Computed values

## aminated monoclinic HfO2(001) (bridging NH2: 3.8 nm⁻², bridging OH: 3.8 nm⁻²), surface O atom (bonded to H and 2 Hf; accepting an H bond from O, donating an H bond to O; 0.4 Å below the adsorbate-free surface's top heavy atom) beside reacted hexafluoroacetylacetone (enol) (split into C5HF6O2 (on Hf) and H (on O)), surface coverage 0.95 nm⁻²
PBEsol ΔSCF on r2SCAN+rVV10 geometries results
remark: its lab check passed, but had no case like this; the surface is metastable, as it has a lower form; other products may be lower
O 1s core ionization energy (relative to the vacuum level of the surface with no adsorbate, calibrated using one experimental peak): 535.93 eV
O 1s binding energy shift relative to the substrate peak: 1.11 eV

## (0001) face of low quartz (α-SiO2), terminated by geminal silanols at 9.7 per nm², O atom (in a molecule with no bond to the surface; bonded to H and C; donating an H bond to O) of intact adsorbed acetic acid, surface coverage 0.70 nm⁻²
r2SCAN ΔSCF on r2SCAN+rVV10 geometries results
remark: its lab check passed, but had no case like this
O 1s core ionization energy (relative to the vacuum level of the surface with no adsorbate, calibrated using one experimental peak): 539.86 eV
O 1s binding energy shift relative to the substrate peak: 1.86 eV
ΔBE_initial(O 1s) vs. substrate peak: 1.35 eV
final-state contribution to the O 1s core-level shift relative to the substrate peak: 0.51 eV